Simulation summary

crystal & space group & method & remark & formation energy from the elements [eV atom⁻¹] \\
\hline
Si3Ta4 & R3m, no. 160 & DFT-PBE & - & 0.07 \\
HfO8Ru2V & P-4m2, no. 115 & LAK & doubtful: it includes the strain energy of another functional's geometry & -2.14 \\
Ba3Bi4Cr8 & P6_3mc, no. 186 & DFT-PBE & - & 0.14 \\
SbAlNP & R3m & PET-MAD-S 1.6 (machine-learned potential) & - & -0.01 \\
InNSbTl & P3m1, no. 156 & DFT (LDA) & doubtful: it includes the strain energy of another functional's geometry & 0.17 \\
HfMoS5 & I4mm, no. 107 & DFT-PBEsol & - & -0.45 \\
As4BTaZn2 & I-4, no. 82 & DFT (LDA) & doubtful: it includes the strain energy of another functional's geometry & 0.12 \\
Al3O8ScZn2 & Cm, no. 8 & DFT (LDA) & doubtful: it includes the strain energy of another functional's geometry & -2.80 \\
B2Dy3Ni13 & P6/mmm, no. 191 & DFT-PBE & - & -0.44 \\
BaO11Ta2V2 & R-3m, no. 166 & PBE+U & - & -3.04 \\
Ag3W4 & Fmm2, no. 42 & r2SCAN+D3(BJ)-ATM+SOC & doubtful: it includes the strain energy of another functional's geometry & 0.45 \\
ordered Mg0.2Zn0.8O & P6_3mc, no. 186 & DFT-r2SCAN & - & -1.92 \\